Calculated properties

Crystal, Space group, Theory, Average volume per atom [Å³/atom]
Mn4Ni8Ga3Ge, R-3m, r²SCAN, 12.0